Computed values

We ran r2SCAN on Lu substituting for Hf (12-fold site) in a sheet of HfSTe (1 in 12) (remark: doubtful) and found that its work function is 5.46 eV.

When MnPt₃O₈ [R3̄m] is calculated with r2SCAN+rVV10 (remark: not the ground state), the lattice constant a is 6.108 Å, the lattice constant c is 12.78 Å, the density is 9.267 g/cm³, the mean distance to the nearest neighbour is 1.965 Å and the mean spacing of the layers is 4.260 Å.

When Co replacing Ta (Co(Ta)) in TaSi₂ [P3₂12] (substituted fraction x = 1/9) is calculated with PBEsol, the substitution energy is 1.90 eV.

We ran PET-OMat-S (machine-learned potential) on LaY₅PSb₅ [Cm] and found that its transverse speed of sound in a polycrystal is 2.394 km/s and its elastic Debye temperature is 256.8 K.

We ran PBEsol on Cs₂OsO₂F₄ [C2/m] and found that its shear modulus (Hill average) is 10.27 GPa, its Young's modulus (Hill average) is 26.66 GPa, its Poisson's ratio (Hill average) is 0.298, its longitudinal speed of sound in a polycrystal is 2.525 km/s and its transverse speed of sound in a polycrystal is 1.354 km/s.

We ran r2SCAN on NbMo2 [P-3m1] and found that its volume is 16.4 Å³/atom.

When Ti₂Fe₃Pt₄(001) [C2/m] (thickness t = 7.7 Å) is calculated with r2SCAN (remark: doubtful), the surface energy is 2.25 J/m2.

When the (001) surface of V3Cr2 [I4/mmm] (14.5 Å film) is calculated with r2SCAN, the theoretical band gap is 0.00 eV.

When Hg₂ZnSeTe₂(010) [Cm] (thickness t = 6.6 Å) is calculated with r2SCAN, the ionization energy is 5.39 eV.

When Nb₃B₂ [P4/mbm] is calculated with PBEsol, the density of states within about 0.4 eV of the Fermi level is 0.319 states/eV per atom.

When LaYBi [P4/nmm] is calculated with r2SCAN, the bulk modulus is 55 GPa.

We ran PBEsol on the (001) surface of Hf4NbN4 [I4/m] (6.8 Å film) and found that its density of states within about 0.2 eV of the Fermi level is 0.492 states/eV per atom.